DFT results

Formula; Space group; Theory; Result
Ag2MnAlTe4; I-4, tetragonal; r²SCAN+rVV10; "rms vibrational amplitude of silver along a single axis at T = 0 K 0.053 angstrom; rms vibrational amplitude of manganese along a single axis at T = 0 K 0.053 angstrom; rms vibrational amplitude of aluminum along a single axis at T = 0 K 0.058 angstrom; rms vibrational amplitude of tellurium along a single axis at T = 0 K 0.045 angstrom"
Ba5P2O2; Ima2, orthorhombic; r²SCAN+rVV10; "rms vibrational amplitude of barium along a single axis at T = 0 K 0.044 angstrom; rms vibrational amplitude of phosphorus along a single axis at T = 0 K 0.061 angstrom; rms vibrational amplitude of oxygen along a single axis at T = 0 K 0.071 angstrom"
Nd2RhSi3; P6/mmm, hexagonal; DFT-r2SCAN; "rms vibrational amplitude of neodymium along a single axis at T = 0 K 0.035 angstrom; rms vibrational amplitude of rhodium along a single axis at T = 0 K 0.037 angstrom; rms vibrational amplitude of silicon along a single axis at T = 0 K 0.049 angstrom"
Ca2GeO4; P2_1/c, monoclinic; DFT-r2SCAN; "rms vibrational amplitude of calcium along a single axis at T = 0 K 0.049 angstrom; rms vibrational amplitude of germanium along a single axis at T = 0 K 0.036 angstrom; rms vibrational amplitude of oxygen along a single axis at T = 0 K 0.061 angstrom"
Sm3NiGaS7; P6_3, hexagonal; DFT-r2SCAN; "rms vibrational amplitude of samarium along a single axis at T = 0 K 0.036 angstrom; rms vibrational amplitude of nickel along a single axis at T = 0 K 0.047 angstrom; rms vibrational amplitude of gallium along a single axis at T = 0 K 0.042 angstrom; rms vibrational amplitude of sulfur along a single axis at T = 0 K 0.051 angstrom"
Bi12SnO20; I23, cubic; DFT-r2SCAN; "rms vibrational amplitude of bismuth along a single axis at T = 0 K 0.033 angstrom; rms vibrational amplitude of tin along a single axis at T = 0 K 0.035 angstrom; rms vibrational amplitude of oxygen along a single axis at T = 0 K 0.063 angstrom"
ordered Sr0.8Ca0.2F2; I4/m, tetragonal; DFT-r2SCAN; "rms vibrational amplitude of strontium along a single axis at T = 0 K 0.039 angstrom; rms vibrational amplitude of calcium along a single axis at T = 0 K 0.048 angstrom; rms vibrational amplitude of fluorine along a single axis at T = 0 K 0.063 angstrom"
Sr3Y(BO3)3; R-3, rhombohedral; DFT-r2SCAN; "rms vibrational amplitude of strontium along a single axis at T = 0 K 0.042 angstrom; rms vibrational amplitude of yttrium along a single axis at T = 0 K 0.036 angstrom; rms vibrational amplitude of boron along a single axis at T = 0 K 0.054 angstrom; rms vibrational amplitude of oxygen along a single axis at T = 0 K 0.063 angstrom"
Li(H2SeO3)(HSeO3); Pc, monoclinic; DFT-r2SCAN; "rms vibrational amplitude of lithium along a single axis at T = 0 K 0.094 angstrom; rms vibrational amplitude of hydrogen along a single axis at T = 0 K 0.128 angstrom; rms vibrational amplitude of selenium along a single axis at T = 0 K 0.043 angstrom; rms vibrational amplitude of oxygen along a single axis at T = 0 K 0.068 angstrom"
Cu2S; P4_32_12, tetragonal; DFT-r2SCAN; "rms vibrational amplitude of copper along a single axis at T = 0 K 0.051 angstrom; rms vibrational amplitude of sulfur along a single axis at T = 0 K 0.050 angstrom"
matlockite-type BaIF; P4/nmm; r²SCAN+rVV10; "rms vibrational amplitude of barium along a single axis at T = 0 K 0.040 angstrom; rms vibrational amplitude of iodine along a single axis at T = 0 K 0.044 angstrom; rms vibrational amplitude of fluorine along a single axis at T = 0 K 0.068 angstrom"
Cu3GeO4; Pmn2_1, orthorhombic; DFT-r2SCAN; "rms vibrational amplitude of copper along a single axis at T = 0 K 0.050 angstrom; rms vibrational amplitude of germanium along a single axis at T = 0 K 0.038 angstrom; rms vibrational amplitude of oxygen along a single axis at T = 0 K 0.060 angstrom"
MgAlO(PO4); P2_1/c, monoclinic; DFT-r2SCAN; "rms vibrational amplitude of magnesium along a single axis at T = 0 K 0.051 angstrom; rms vibrational amplitude of aluminum along a single axis at T = 0 K 0.043 angstrom; rms vibrational amplitude of phosphorus along a single axis at T = 0 K 0.039 angstrom; rms vibrational amplitude of oxygen along a single axis at T = 0 K 0.058 angstrom"
CuInTeS; Cc, monoclinic; r²SCAN+rVV10; "rms vibrational amplitude of copper along a single axis at T = 0 K 0.054 angstrom; rms vibrational amplitude of indium along a single axis at T = 0 K 0.042 angstrom; rms vibrational amplitude of tellurium along a single axis at T = 0 K 0.039 angstrom; rms vibrational amplitude of sulfur along a single axis at T = 0 K 0.051 angstrom"
YSn2; Cmcm, orthorhombic; DFT-r2SCAN; "rms vibrational amplitude of yttrium along a single axis at T = 0 K 0.040 angstrom; rms vibrational amplitude of tin along a single axis at T = 0 K 0.040 angstrom"
Zr3AlC; Cmcm, orthorhombic; DFT-r2SCAN; "rms vibrational amplitude of zirconium along a single axis at T = 0 K 0.035 angstrom; rms vibrational amplitude of aluminum along a single axis at T = 0 K 0.052 angstrom; rms vibrational amplitude of carbon along a single axis at T = 0 K 0.055 angstrom"